gaseous SiMe3(OH), name: hydroxytrimethylsilane by ωB97M-V without VV10//ωB97X-D3(BJ) (remark: not checked against measurements) → electronic contribution to the mean static polarizability 10.2 Å^3
otherwise clean Si(001)-2×1, with one Sb atom in the nearest like top site that isn't bonded to the site, reaction H* + H* → H2(g) (recombinative desorption) at the two atoms of one dimer (Si-H and Si-H), 2.36 nm² cell by rev-vdW-DF2//r2SCAN+rVV10 (remark: not checked against measurements) → E_rxn to fully separated products 1.86 eV, ΔE_rxn (adsorbed products, before desorption) 1.81 eV, desorption energy of the gas-phase product 0.05 eV
Cl-covered Si(001)-2×1, strained by −1.5% in its plane, reaction Sn (second layer) + Si (top layer) → Sn (top layer) + Si (second layer) (direct exchange between the top two layers; the two bonded atoms swap places directly, with no adatom or vacancy to help), 2.29 nm² cell by RPBE//r2SCAN+rVV10 (remark: not checked against measurements) → barrier height 2.31 eV, reverse barrier 2.43 eV, energetic span δE, max(Ej − Ei) with state j after state i 2.40 eV
β-Ga2O3 (C2/m) with substitutional Ti_Ga at a concentration of 3.2×10²¹ cm⁻³ (8.33% of Ga sites), periodic array of neutral dopants, site beside 6 O, at the undoped r2SCAN lattice, no spin-orbit coupling by HSE06 on r2SCAN geometries (remark: not checked against measurements) → percentage contribution of titanium to the conduction band minimum (CBM) 1.4 %, conduction-band-edge spin splitting ΔEc (minority − majority) 0.005 eV
clean α-Al2O3(0001), surface Al atom (bonded to 3 O, and to N of the adsorbate; 0.5 Å above the adsorbate-free surface's top heavy atom) beside the adsorbed product of the step Hf(NEtMe)4 → Hf(NEtMe)3* + NEtMe*, coverage 0.73 per nm² by r2SCAN ΔSCF on r2SCAN+rVV10 geometries (remark: its lab check passed, but had no case like this; the product may have lower forms) → Al 2p3/2 binding energy shift relative to the substrate peak -1.61 eV, initial-state Al 2p3/2 chemical shift referenced to the substrate signal -1.84 eV, final-state component of the Al 2p3/2 CLS (referenced to the substrate line) 0.23 eV
gas-phase dissociative ionization e⁻ + Si(NEt2)(OMe)3 → Si(OMe)3 + NEt2⁺ (rearranged) + 2 e⁻ by B2GP-PLYP-D3(BJ)//ωB97X-D3(BJ) (remark: not checked against measurements) → thermodynamic energy threshold E_thr at 0 K 9.41 eV
gas-phase reaction BMe(NMe2)2 → BMe(NMe2) + NMe2 by a collision-limit estimate on ωB97M(2)//PBE0-D3(BJ) (remark: not checked against measurements) → log10 k∞ (s⁻¹), upper bound, 200 °C -30.5, log10 k∞ (s⁻¹), upper bound, 300 °C -21.7, log10 k∞ (s⁻¹), upper bound, 400 °C -15.5
Cl on O's site in amorphous Ga-Zn oxide (Ga:Zn = 5:1), charge +1, as a chloride ion, with Cl bonded to Ga at 2.34 Å, Ga at 2.36 Å, Ga at 2.50 Å by r²SCAN (remark: a learned potential made the glass) → highest harmonic frequency from a partial Hessian of the defect atoms only 332 cm-1, Bader charge q_Bader of that Cl -0.65 e
InGaZnO4 (amorphous, quench rate = 3 K/ps), O atom (bonded to 1 Ga and 2 Zn; 3.16 Å from the defect) at interstitial H (charge +1; as a hydroxyl; nearest metals Zn at 2.4 Å, Zn at 2.4 Å, In at 2.6 Å, Zn at 2.7 Å and In at 2.9 Å) by HSE06 on r2SCAN geometries (remark: such values missed their lab check; a learned potential made the glass) → ¹⁷O quadrupolar coupling constant C_Q 5.69 MHz
diamond cubic Si, point defect Mg_i, in its lowest form at each charge by r²SCAN (remark: unreliable, as a carrier is only weakly bound) → elastic dipole P at charge 0, with Pij = P δij (positive for expansion of the host) 6.1 eV
gas-phase dissociation HfEtCl3⁻ → HfEtCl2⁻ + Cl by ωB97M-V//ωB97X-D3(BJ) (remark: not checked against measurements) → energy of dissociation at 0 K 5.18 eV
gaseous TiF3(PMe3), name: trifluoro(trimethylphosphine)titanium by ωB97M-V//ωB97X-D3(BJ) (remark: not checked against measurements) → first adiabatic ionization energy 6.68 eV
non-crystalline In–Ga–Zn oxide with [In]:[Ga]:[Zn] = 2:1:1, H atom (of a hydroxyl; nearest O at 0.977 and 2.16 Å; its O has In at 2.20 Å (which has 5 O), Zn at 2.27 Å (4 O), In at 2.49 Å (6 O)) at interstitial H (charge +1; as a hydroxyl; nearest metals Zn at 2.6 Å, In at 2.6 Å, In at 2.6 Å, Zn at 3.0 Å and Ga at 3.0 Å) by r²SCAN (remark: such values missed their lab check, which had only other elements; a learned potential made the glass) → electric quadrupole coupling constant C_Q of the ²H nucleus 0.267 MHz, EFG asymmetry parameter η 0.08
the reaction C2* → 2 C* on Ru(0001) by harmonic transition-state theory on r2SCAN+rVV10//rev-vdW-DF2 (remark: the same calculation in rev-vdW-DF2 missed its lab check on barriers) → lg(k_fwd/s⁻¹) at 200 °C 0.9, lg(k_fwd/s⁻¹) at 300 °C 3.0, lg(k_fwd/s⁻¹) at 400 °C 4.5, log10 kb (s⁻¹ per site, unit coverages) at 300 °C -4.5
H diffusion along the Σ9 (221)[1-10] symmetric tilt grain boundary in fcc Rh by r²SCAN (remark: this method missed its lab check) → H interstitial migration barrier along [1-10] 0.11 eV, H interstitial migration barrier along [11-4] 0.55 eV
H-transfer step from adsorbed CHCCHC to the Ir(211) surface, CHCCHC* → CCHCC* + H* by rev-vdW-DF2 (remark: not checked against measurements) → reaction energy for separately adsorbed reactants and products 0.13 eV
N on O's site in amorphous Ga-Zn oxide (Ga:Zn = 1:2), at an O site originally bonded to Ga at 1.83 Å, Ga at 1.85 Å, Zn at 1.99 Å by HSE06 (remark: a learned potential made the glass; not checked against measurements, and a related check on crystals missed; the RPA puts such levels lower in energy; one site in one model) → transition level (−1/+1) below Ec 1.53 eV
gas-phase reaction Co(hfac)3 → Co(hfac)2 + hfac, hfac: hexafluoroacetylacetonato by PBE0-D3(BJ) (remark: not checked against measurements; the functionals disagree widely) → BDE at 298 K 171.7 kJ mol⁻¹, ΔrS(298 K, 1 bar) 272 J/(mol K)
aluminum at the coincidence-lattice interface between the (111) face of Cu and the (110) face of Mo, substituting on the most open Cu site, one solute atom per 1.11 nm², matched at 10:8 surface cells, rotated by 5.3°, Mo strained by 0.3% and -1.7% by r²SCAN (remark: not checked against measurements; an idealized interface, with no sites tried inside the Mo) → ΔE_seg (bulk Cu substitutional reference, negative = exothermic segregation) -0.19 eV
aqueous silicon nitride etch step in which water breaks the Si-N bond of the model cluster Si(OH)3-NHSiH3 with the help of ethylene diamine, 3 further explicit waters, etchant at 1 mol/L, associative path by ωB97M-V/SMD//B3LYP-D4 (remark: this method missed its lab check) → ΔGRC relative to isolated reactants (T = 25 °C) 4.5 kJ mol⁻¹, Gibbs free energy difference ΔG at 25 °C of transition state 1 (Si-O formation accompanied by H transfer) with respect to the sum of the isolated reactants 52.6 kJ mol⁻¹, Gibbs free energy at 25 °C of adduct intermediate Int1 referenced to the infinitely separated reactants 35.5 kJ mol⁻¹, TS2 free energy referenced to the free reactants (H-transfer step, T = 25 °C) 68.1 kJ mol⁻¹, ΔG(IM2) relative to isolated reactants (adduct, T = 25 °C) 22.5 kJ mol⁻¹, ΔG‡ for Si-N bond cleavage via TS3 measured from the separated reactants at 25 °C 24.9 kJ mol⁻¹
bare C54-TiSi2(001), C atom (bonded to H and 2 C) of intact adsorbed acetylacetone (enol), coverage 0.64 per nm² by PBEsol ΔSCF on r2SCAN+rVV10 geometries (remark: not checked against measurements; the thin slab distorts; the surface is metastable, as it has a lower form) → core-level C 1s binding-energy shift (relative to C bonded to H and 2 C in gaseous Hacac, after adding the adsorbate-free surface's work function) -2.10 eV
silicon at the coincidence-lattice interface between the (111) face of Cu and the (0001) face of Ru, one solute atom per 0.72 nm², matched at 13:12 surface cells, rotated by 16.1°, Ru strained by -2.7% and -2.7% by r²SCAN (remark: not checked against measurements; an idealized interface, with no sites tried inside the Ru; the conductor would break within itself first) → free-surface segregation energy of a substitutional solute in copper, segregated to the Cu fracture surface (negative if bound) -0.44 eV
elementary step HCOOH* → HCOO* + H* on Cl-covered Mo(110) with 5.3 preadsorbed Cl atoms per nm², 1.12 nm² cell by harmonic transition-state theory on RPBE//rev-vdW-DF2 (remark: the layer rearranges into a higher form than its reference, and a lower one may exist; the barrier may be too high, as the path starts above the reactants' lowest state) → lg(k_fwd/s⁻¹) at 200 °C 12.5, lg(k_fwd/s⁻¹) at 300 °C 12.8, lg(k_fwd/s⁻¹) at 400 °C 13.0, log10 kb (s⁻¹ per site, unit coverages) at 300 °C 0.2
H_i point defect near the interface of a-HfO2 on a-In3GaZn2O8, 3.0 Å into the amorphous In3GaZn2O8 from interface 1, bonded to 1 O at charge +1, bonded to 1 Hf + 1 Zn at charge -1, Fermi level at the VBM of amorphous In3GaZn2O8, against H2 molecules by HSE06 (remark: one site in one model; its depth differs with its charge; not checked against measurements) → defect formation energy in charge state -1 3.50 eV